First-principles data

Ti2Nb4Co7 (space group R3m), Al substituting for Ti (15-fold site), 1 in 8 | DFT-r2SCAN (remark: doubtful) | a-axis length: 4.848 angstrom | cell length c: 25.79 angstrom | average distance from the dopant site to its 15 nearest neighbors: 2.887 angstrom | volumetric strain based on volume per atom: -1.018 %
NbPd3Zn2 (space group P4/mmm), Ta_{Nb} defect, sublattice concentration 1/4 | DFT-r2SCAN | a-axis length: 2.865 angstrom | cell length c: 10.70 angstrom | average distance from the dopant site to its 12 nearest neighbors: 2.840 angstrom | volumetric strain based on volume per atom: -0.034 %
Ta5Ti3C8 (space group R3m), P_{C} defect (site 2 of 8), P doping level: 4.17% | DFT-r2SCAN | a-axis length: 3.146 angstrom | cell length c: 61.46 angstrom | average distance from the dopant site to its 6 nearest neighbors: 2.392 angstrom | volumetric strain based on volume per atom: 1.891 %
Pd3Se4 (space group I41/amd) | DFT-r2SCAN | a-axis length: 7.445 angstrom | cell length c: 10.59 angstrom
orthorhombic silicon disulfide (space group Ibam), Mg_{Si} defect, sublattice concentration 1/12 | r2SCAN+D3(BJ) | a-axis length: 5.284 angstrom | cell length b: 9.912 angstrom | cell length c: 5.589 angstrom | average distance from the dopant site to its 4 nearest neighbors: 2.426 angstrom | volumetric strain based on volume per atom: 0.519 %
NiCuS4 (space group C2/c) | r2SCAN+rVV10 | a-axis length: 12.18 angstrom | cell length b: 6.978 angstrom | cell length c: 5.403 angstrom | ρ_calc: 4.007 g/cc | average nearest-neighbor distance: 2.112 angstrom | lattice angle β of the conventional cell: 115.3 °
Ga6P3AsSb2 (space group P3m1), Ge substituting for Sb (site 2 of 2), 1 in 6 | DFT-r2SCAN | a-axis length: 4.008 angstrom | cell length c: 19.88 angstrom | average distance from the dopant site to its 4 nearest neighbors: 2.407 angstrom | volumetric strain based on volume per atom: -1.687 %
Ga7As5Sb2 (space group Cm), Si_{Sb} defect (site 1 of 2), sublattice concentration 1/6 | DFT-r2SCAN | a-axis length: 7.053 angstrom | cell length b: 4.075 angstrom | cell length c: 23.57 angstrom | average distance from the dopant site to its 4 nearest neighbors: 2.385 angstrom | volumetric strain based on volume per atom: -1.680 %
U2Ni3Al (space group P63/mmc) | DFT-PBEsol | a-axis length: 5.143 angstrom | cell length c: 7.627 angstrom | ρ_calc: 12.91 g/cc | average nearest-neighbor distance: 2.507 angstrom | closest atom–atom distance: 2.447 angstrom
beta-InSe (space group P63/mmc), Cu substituting for In, 1 in 16 | HSE06+D3 | a-axis length: 4.048 angstrom | cell length c: 16.79 angstrom | average distance from the dopant site to its 4 nearest neighbors: 2.447 angstrom | volumetric strain based on volume per atom: -1.484 %
V2CrGaO6 (space group R3), Ni_{V} defect (site 1 of 2), sublattice concentration 1/8 | DFT-r2SCAN | a-axis length: 4.986 angstrom | cell length c: 13.67 angstrom | average distance from the dopant site to its 6 nearest neighbors: 2.053 angstrom | volumetric strain based on volume per atom: -0.662 %
VRuRhZn (space group F-43m) | DFT-r2SCAN | a-axis length: 5.961 angstrom | ρ_calc: 10.05 g/cc | average nearest-neighbor distance: 2.581 angstrom | closest atom–atom distance: 2.581 angstrom
ordered In0.25Ga0.75S (space group R3m), Sn_{Ga} defect (site 1 of 3), sublattice concentration 1/12 | r2SCAN+D3(BJ) | a-axis length: 3.689 angstrom | cell length c: 47.22 angstrom | average distance from the dopant site to its 4 nearest neighbors: 2.581 angstrom | volumetric strain based on volume per atom: 2.007 %
Gd3YO6 (space group R-3), Ti substituting for Y (site 2 of 2), 1 in 4 | DFT-PBEsol | a-axis length: 9.563 angstrom | cell length c: 11.33 angstrom | average distance from the dopant site to its 6 nearest neighbors: 2.068 angstrom | volumetric strain based on volume per atom: -1.943 %
PtTe (space group R-3m), Mg_{Pt} defect, Mg doping level: 12.5% | r2SCAN+rVV10 | a-axis length: 4.022 angstrom | cell length c: 19.94 angstrom | average distance from the dopant site to its 6 nearest neighbors: 2.791 angstrom | volumetric strain based on volume per atom: 1.588 %
YSc5InN7 (space group R3m), Ti substituting for Sc (site 2 of 5), 1 in 15 | DFT-r2SCAN | a-axis length: 3.235 angstrom | cell length c: 55.11 angstrom | average distance from the dopant site to its 6 nearest neighbors: 2.182 angstrom | volumetric strain based on volume per atom: -1.025 %